First-principles data

formula & space group & case & functional & remark & result \\
\hline
monoclinic Ni$_3$Se$_4$ & - & - & DFT-PBE & - & density of states within about 0.2 eV of the Fermi level 0.581 states/eV per atom \\
ZrPI & - & two-dimensional structure & r2SCAN+rVV10 & doubtful & ionization potential 6.75 eV \\
ordered Cd$_{0.5}$Hg$_{0.5}$IrO$_3$ & Amm2 & - & DFT-PBE & - & mean distance from Hg to its 8 nearest neighbours 2.618 Å \\
GeTe$_3$S & Cm & two-dimensional structure, 2 layers thick & rev-vdW-DF2 & - & mean distance to the nearest neighbour 2.720 Å; height between the outermost atoms 20.46 Å; mean spacing of the layers 11.38 Å \\
hexagonal CoNiP & P$\bar{6}$2m & - & DFT-PBE & - & density 7.598 g/cm³; mean distance to the nearest neighbour 2.223 Å; lattice constant a 5.822 Å; lattice constant c 3.319 Å; mean distance from Ni to its 4 nearest neighbours 2.216 Å; mean distance from Co to its 4 nearest neighbours 2.404 Å \\
HfPdBi & I4mm & (110) slab, t$_{film}$ = 9.6 Å & r2SCAN+SOC & - & density of states within about 0.2 eV of the Fermi level 0.600 states/eV per atom \\
SnSiO$_4$ & C222$_1$ & - & DFT-r2SCAN & - & energy of formation -2.21 eV per atom \\
SnSiGe$_2$O$_8$ & P$\bar{1}$ & - & DFT-PBE & - & hole mass (harmonic mean over directions) 1.402 m_e; energy of mixing from SnGe3O8 and SnSi3O8 in the C2/m structure 10.49 meV/atom \\
cubic PdSe$_2$ & - & neutral Va$_{Pd}$ defect, 24-atom host supercell & optB86b-vdW & - & density of states within about 0.4 eV of the Fermi level 0.576 states/eV per atom \\
Nb$_2$W$_2$S$_5$Te$_3$ & Pm & - & r2SCAN+D3(BJ) & - & mean distance from Te to its 3 nearest neighbours 2.783 Å \\
Sn$_2$SiGe$_3$ & P3m1 & - & DFT-PBE & doubtful: it includes the strain energy of another functional's geometry & energy of formation 0.09 eV per atom \\
Na$_6$MnCl$_8$ & Fm$\bar{3}$m & - & DFT (LDA) & - & largest spin moment on one atom 4.530 μB \\